Computed values

Calculations on H adsorbed on clean Cu(110), coverage 1.4 nm⁻² (A = 0.72 nm² per surface cell) with r2SCAN+rVV10 (remark: this method missed its lab check on level shifts) yield a vacuum level relative to the Fermi level of 4.53 eV and a work function shift with respect to the unmodified surface of -0.01 eV. With RPBE//r2SCAN+rVV10, we obtain for the (010) surface of NiSi (indexed in Pnma with b as the shortest axis), initially clean, following adsorption of 0.9 fluorine atoms per nm² (A = 1.13 nm² per surface cell) (remark: a rebuilt layer, which a real surface needn't reach; the starting surface has a lower form) a vacuum level relative to the Fermi level of 4.72 eV and a work function shift with respect to the unmodified surface of 0.17 eV.